compound  symmetry  case  method  remark  result
Y3Sc2  R-3m  neutral missing Y atom (next to 3 Sc and 9 Y), 35-site supercell  HSE06  -  density of states within about 0.4 eV of the Fermi level 1.329 states/eV per atom
KTlCl2  R3m  -  PBEsol  -  electron effective mass 0.44 m_e
Sc2In2GaN5(010) surface  Immm  4.6 Å thick film  HSE06  -  mean distance to the nearest neighbour 2.171 Å; distance between the film's outermost nuclei 2.423 Å; shortest distance between two atoms 2.052 Å
Ta3TeS  Cmcm  -  rMS-RPBEl  doubtful: it includes the strain energy of another functional's geometry  formation energy -0.4 eV/atom
SnGe2Si3N8  Imm2  -  evGW0@PBEsol  -  calculated widest gap near the Fermi level 3.452 eV; calculated gap between filled and empty levels 3.452 eV
RbHS  R3m  K substituting for Rb, 1 in 12  DD-RSH-CAM  -  calculated widest gap near the Fermi level 6.115 eV; calculated gap between filled and empty levels 6.115 eV
MnPdPt3Zn3  Pmmm  -  r2SCAN  -  mean distance from Pt to its 12 nearest neighbours 2.739 Å
Pt2CuAl3  P-4m2  Pb substitutional on Al (next to 4 Pt), 1/12 substitution  r2SCAN  -  lattice constant a 4.209 Å; lattice constant c 11.68 Å; mean distance from the doped site to its 4 nearest neighbours 2.706 Å; change in volume per atom 2.862 %
In4AlN5  Cm  neutral Al interstitial, 30-atom cell  r2SCAN  -  largest shift of a host atom 0.361 Å
PtAg3  R-3m  -  HSE06  -  density of states within about 0.2 eV of the Fermi level 0.273 states/eV per atom; mean Fermi velocity 11.93 10⁵ m/s
Ca2MgO3  P-3m1  (11-20) surface, 6.5 Å film  sX-LDA  -  calculated smallest direct gap 3.426 eV
ScZr4Cu  P4/mmm  -  vdW-DF-cx  -  density of states within about 0.2 eV of the Fermi level 1.213 states/eV per atom
La2AuGe  P4/mmm  -  HSE06  -  density of states within about 0.4 eV of the Fermi level 0.651 states/eV per atom
Ba3CaLa2N4  Pm  -  PET-OMat-S (machine-learned potential)  doubtful: it includes the strain energy of another functional's geometry  formation energy -0.8 eV/atom
SnGe3(010) surface  Pmm2  13.7 Å film with H-terminated surfaces  r2SCAN  -  work function 4.3 eV
MnNi4Ge  C2/m  (100) surface, 3.7 Å film  PET-OMat-S (machine-learned potential)  -  surface energy 2.3 J/m2
MgScPd5Pt  I212121  -  HSE06  -  density of states within about 0.4 eV of the Fermi level 0.628 states/eV per atom; energy of mixing from MgScPd6 and MgScPt6 in the P4/mmm structure 6.800 meV/atom
Rb2SnBr5Cl  I4mm  -  HSE06  -  energy of mixing from Rb2SnBr6 and Rb2SnCl6 in the Fm-3m structure 2.226 meV/atom
ScBi2S4Cl  C2/m  -  r2SCAN  -  electron effective mass 0.45 m_e
Ag2CuSbSe4  I-42m  Mg substitutional on Ag, 1/8 substitution  PBEsol  -  density of states within about 0.4 eV of the Fermi level 0.386 states/eV per atom
SrCrMn2F8(100) surface  Cmmm  10.5 Å thick film  r²SCAN+rVV10  not the ground state  largest spin moment on one atom 4.448 μB
In3Se4  R-3m  Co substituting for In (3-fold site), 1 in 12  r²SCAN+rVV10  -  lattice constant a 3.976 Å; lattice constant c 38.04 Å; mean distance from the doped site to its 3 nearest neighbours 2.441 Å; change in volume per atom -1.550 %
Ga6P5As  P31m  -  PBEsol  -  volume 20 Å³/atom
TaPd6Cu5  Cmmm  -  r²SCAN+SOC  -  calculated band gap 0.0 eV